Calculated properties

## InOCl/SnS2 vdW heterojunction
HSE06 with r2SCAN's spin-orbit shift results
calculated bandgap of SnS2: 2.46 eV
calculated bandgap of InOCl: 4.25 eV